DFT results

HSE06 predicts that a substitutional copper impurity at the aluminum site in luzonite Ga3AlAs4 (P-43m, cubic) (ordered alloy) (remark: this method missed its lab check on levels) has a photoluminescence linewidth at 300 K for recombination of a conduction-band electron with the defect in charge state -1 of 0.22 eV.

HSE06 predicts that a substitutional titanium impurity at the gallium site in Ga3AlP4 (P-43m, cubic) (ordered alloy) (remark: this method missed its lab check on levels) has a photoluminescence linewidth at 300 K for recombination of a conduction-band electron with the defect in charge state +1 of 0.24 eV.

HSE06 gives a substitutional rhodium impurity at the gallium site in GaAl3P4 (P-43m, cubic) (ordered alloy) a free-to-bound emission linewidth at 300 K (hole capture in charge state -1) of 0.27 eV.

HSE06 predicts that palladium in an interstitial position in ferroelectric LiNbO3 (R3c, rhombohedral) (remark: a lower state may be missing; a charge may not be stable; the guest may have taken a host atom's site; this method missed its lab check on levels) has a photoluminescence linewidth at 300 K for recombination of a conduction-band electron with the defect in charge state +3 of 0.78 eV.

HSE06 predicts that In on Mg's site in Mg3CdTe4 (P-43m) (an ordered alloy) (remark: a charge may not be stable; this method missed its lab check on levels) has a free-to-bound emission linewidth at 300 K (hole capture in charge state 0) of 0.37 eV.

DD-RSH-CAM predicts that a substitutional iridium impurity at the gallium site in GaAl7N8 (Cm, monoclinic) (ordered alloy) has a photoluminescence linewidth at 300 K for recombination of a conduction-band electron with the defect in charge state +1 of 0.63 eV.

DD-RSH-CAM predicts that a substitutional strontium impurity at the hafnium site in hafnon (HfSiO4) (remark: a charge may not be stable) has a photoluminescence linewidth at 300 K for recombination of a conduction-band electron with the defect in charge state -1 of 0.86 eV.

DD-RSH-CAM predicts that a substitutional lithium impurity at the aluminum site in Al4Sb3As (P-43m, cubic) (ordered alloy) has a photoluminescence linewidth at 300 K for recombination of a conduction-band electron with the defect in charge state -1 of 0.24 eV.

HSE06 predicts that a substitutional tin impurity at the magnesium site in MgAl2O4 spinel (Fd-3m, cubic) has a free-to-bound emission linewidth at 300 K (hole capture in charge state +1) of 0.82 eV.

DD-RSH-CAM gives a substitutional niobium impurity at the yttrium site in YAG (Y3Al5O12) a photoluminescence linewidth at 300 K for recombination of a conduction-band electron with the defect in charge state +2 of 0.71 eV.